Calculated properties

| Crystal | Space group | System | Method | Remark | Result |
|---|---|---|---|---|---|
| non-crystalline InGaZnO$_4$ | - | Ga atom (bonded to 4 O at 1.83 to 1.86 Å) (the higher in coupling of 2 such), quenched structure 1, no defects | HSE06 on r2SCAN geometries | such values missed their lab check; a learned potential made the glass | ⁷¹Ga quadrupole coupling C_Q (eQV_zz/h) 8.6 MHz |
| cubic cobalt aluminide | Pm$\bar{3}$m, #221 | free-standing 2.96 nm thick (100) film, atomic layers: 21, termination: Al on both faces | DFT-PBEsol | - | g(E$_F$), electronic density of states per atom at the Fermi level 0.407 states/(eV atom) |
| gas-phase silylation reaction RuCl2(CO)3 + SiH4 → Ru(SiH3)Cl(CO)3 + HCl | - | - | CCSD(T)//ωB97X-D3(BJ) | not checked against measurements | reaction enthalpy ΔH$_r$ (298 K) -44.7 kJ/mol |
| atomic F adsorbed on clean Ru(0001) | - | coverage of 0.99 nm⁻² | r2SCAN+rVV10 | - | Bader net charge on the adsorbed molecule or its fragments -0.67 e; ΔΦ$_{ads}$ 0.11 eV; magnitude of the net Hirshfeld spin moment on the adsorbate 0.00 Bohr magnetons |
| Rh | Fm-3m | cleavage on the (111) plane, cut between atomic planes 2.19 Å apart | DFT (r2SCAN) | - | bonds cut per unit area of the cleavage plane 48.0 per nm²; constrained (uniaxial-strain) modulus M normal to the plane 545 GPa |
| F adsorbed on clean Mo(110), coverage 10.7 nm⁻² | - | reaction HF(g) → F(surface) + 1/2 H2(g), cell area 0.84 nm² | r2SCAN+rVV10 | this method missed its lab check | mean energy of reaction for building up this coverage from zero -1.50 eV |
| antipolar o-HfO$_2$ (Pbca) with Te substituted at 6.25% of the cation sites | - | stress-free, Hf$_{30}$Te$_2$O$_{64}$ SQS supercell, one configuration | r2SCAN+rVV10 | - | average AIM (Bader) charge of Te 2.48 e; average AIM (Bader) charge of Hf 2.73 e; average AIM (Bader) charge of O -1.36 e |
| gaseous CrI2 | - | name: chromium diiodide | CCSD(T)//ωB97X-D3(BJ) | not checked against measurements | vertical ionization potential 8.97 eV; ionization energy (adiabatic, cation rearranged) 9.06 eV; EA_adiab 2.96 eV |
| sinoite (disilicon dinitride oxide) | - | Au replacing Si (Au$_\text{Si}$), each chemical potential set to the energy per atom of the pure element | hybrid DFT (HSE06) | not checked against measurements | formation energy with the Fermi level at midgap 9.75 eV; favored charge state for the Fermi level at the gap center -2 e; E$_{form}$ at the VBM (q = +1) 10.96 eV; E$_{form}$ at the VBM (q = 0) 11.34 eV; E$_{form}$ at the VBM (q = -1) 13.12 eV; E$_{form}$ at the VBM (q = -2) 16.35 eV |
| aqueous cleavage of the Si-O bond of Si(OSi(OH)3)(OH)2-OSi(OH)3 (a cluster model of SiO2) by F⁻ | - | associative attack at 1 molar etchant, with 3 more water molecules included explicitly | ωB97M-V/SMD//B3LYP-D4 | this method missed its lab check | Δ‡G at 25 °C (greatest increase from the reactants or any preceding local minimum) 52.7 kJ/mol; log10(k$_{Eyring}$/s⁻¹) per bond at 25 °C with 1 mol/L etchant 3.6; log k$_2$ (Eyring, per bond, k$_2$ in M⁻¹ s⁻¹, 25 °C, infinite dilution) 5.4 |
| an O vacancy with added NH near the interface of amorphous HfO2 on amorphous In2O3 | - | 1.3 Å into the amorphous In2O3 from interface 1 | DFT (r2SCAN) | one site in one model; a nearby site is lower; a lower state of another sort isn't counted; a lower structure may be missing; its depth differs with its charge; not checked against measurements | binding energy (positive if bound) relative to a free NH radical, charge +2 before and after 1.34 eV |
| aqueous cleavage of the Si-C bond of Si(OH)3-CH2Cl (a cluster model of a low-k film, as made or after a plasma) by HF2⁻ | - | associative attack at 1 molar etchant, with 3 more water molecules included explicitly | PBE0-D3(BJ)/SMD//B3LYP-D4 | this method missed its lab check | Δ‡G at 25 °C (greatest increase from the reactants or any preceding local minimum) 129.2 kJ/mol; log10(k$_{Eyring}$/s⁻¹) per bond at 25 °C with 1 mol/L etchant -9.8 |
| PSG with a cation fraction P/(P + Si) of 1/9 (model Si$_{32}$P$_4$O$_{74}$) | - | reaction Si-O + HF → Si-F + H-O of one molecule with one Si-O bond, lowest value found among bonds of this type | r2SCAN on r2SCAN+rVV10 geometries | the same calculation in r2SCAN+rVV10 missed its lab check on reaction energies; the glass is a bond-switching model | net reaction energy E$_{rxn}$ (reference: molecule in vacuum and empty glass matrix, negative values favorable) -0.83 eV |
| freestanding ($\bar{1}$01)-oriented monoclinic HfO$_2$ (P21/c) thin film with a thickness of 8 cation layers | - | after adsorption of 5 H$_2$O per 35 Å² on each of the two surfaces | PBEsol on r2SCAN+rVV10 geometries | the same calculation in r2SCAN+rVV10 missed its lab check | surface energy (mean of both faces, relative to the crystal and free H2O at 0 K) -0.98 J/m^2; reaction energy per H$_2$O taken up by the bare film (negative if exothermic) -1.071 eV |
| amorphous In-Ga-Zn oxide (In:Ga:Zn = 2:2:1) | - | O atom (bonded to 2 In and 1 Ga at 1.90 to 2.10 Å), defect-free, quenched sample 5 | HSE06 on r2SCAN geometries | such values missed their lab check; a learned potential made the glass | ¹⁷O NMR quadrupolar coupling parameter C_Q 5.09 MHz |
| Cu$_2$O(100) with 5.6 bridging OH/nm² (model of native copper oxide) | - | HfCl4 adsorbed on a full inhibitor layer of ethanol (bound by EtOH + OH* → C2H5O* + H2O; 5.6 per nm²), less one molecule per cell,, supercell area of 1.43 nm² | r2SCAN+rVV10 | - | nearest-neighbor distance from the molecule's Cl to surface H 2.51 angstrom; nearest-neighbor distance from the molecule's Hf to surface O 2.16 angstrom; height of the precursor's Hf relative to the undisturbed layer's topmost non-H atom 0.3 angstrom; Bader charge of the adsorbate -0.09 e |
| gas-phase DEA pathway of FeH(CO)$_3$ with FeH(CO)$_2$⁻ as the ionic fragment and CO as the neutral fragment | - | - | r2SCAN-D4//ωB97X-D3(BJ) | not checked against measurements; the double hybrid and the other functionals disagree | reaction threshold energy from thermochemistry at 0 K 0.05 eV |
| the 180° domain wall on (010) in polar orthorhombic (Pca21) ZrO2 | - | with the tetragonal pattern reversed and the polar layers in register, which is locally Pbca, at +2% biaxial strain across the polar axis | r2SCAN+rVV10 | - | d$_{mean}$(Zr) inside a domain 2.181 angstrom; mean bond length of Zr at the wall 2.177 angstrom; mean zirconium bond length at the transition state of the moving domain wall 2.226 angstrom |
| a-InGaZnO (In:Ga:Zn = 4:1:1) | - | In atom (bonded to 5 O; 2.73 Å from the defect) at interstitial H (charge -1; as a hydroxyl; nearest metals Ga at 2.4 Å, In at 2.6 Å, In at 2.7 Å, In at 2.8 Å and In at 3.2 Å) | HSE06 on r2SCAN geometries | such values missed their lab check, which had only other elements; a learned potential made the glass; metals trap two of the electrons, and in HSE06 such forms are almost never as stable as charge +1; includes a lasting rearrangement of the glass | C_Q(¹¹⁵In) 282 MHz |
| SiMe3F adsorbed on hydroxylated anatase TiO2(001), with 4.7 terminal OH per nm² | - | undissociated, 0.78 molecules/nm² | r2SCAN+rVV10 | the real surface's reconstruction is left out | Bader net charge on the adsorbed molecule or its fragments 0.02 e; adsorption-induced vacuum level shift -0.31 eV |
| Ti5Si3 | P63/mcm | W migration by the vacancy mechanism, on Ti's site, paired with a vacancy of Ti | DFT (r2SCAN) | - | m_W at the TS 0.0 Bohr magnetons; transition-state relaxation volume 1.3 Å3; closest W-Ti contact in the saddle-point configuration 2.56 angstrom; closest W-Si contact in the saddle-point configuration 2.58 angstrom |
| adlayer of NiCp on Si-terminated NiSi2(111) | - | A = 1.15 nm² | rev-vdW-DF2 | not checked against measurements; lies above a mixture of thinner and denser layers in rev-vdW-DF2 | ΔE$_f$ per adsorbate at 4.3 nm^-2 vs. Ni(s), CH$_4$(g), H$_2$(g), mean 5.60 eV |
| Si-rich hydrogenated amorphous silicon nitride (a-SiN:H, 13 at.% H, Si$_{52}$N$_{56}$H$_{16}$ supercell) | - | reaction Si-N + NH3 → Si-NH2 + H-N of one molecule with one Si-N bond, single representative site, d(Si–N) = 1.71 Å, attacked Si coordination: 1 H + 3 N, leaving N coordination: 3 Si, ∠Si–N–Si = 115° and 118° to the breaking bond | r2SCAN+rVV10 | the glass is a bond-switching model; other bonds change too; the attacked bond doesn't fully break; includes a lasting rearrangement of the glass | zero-point contribution to the energy of reaction (referenced to the isolated molecule and pristine glass) 0.13 eV |
| WO3 adsorbed on W(110) | - | - | rev-vdW-DF2 | this method missed its lab check on binding energies | ΔG of adsorption at 200 °C and a pressure of 10 Pa, harmonic adsorbate model -4.67 eV; ΔG of adsorption at 300 °C and a pressure of 10 Pa, harmonic adsorbate model -4.40 eV; ΔG of adsorption at 400 °C and a pressure of 10 Pa, harmonic adsorbate model -4.13 eV |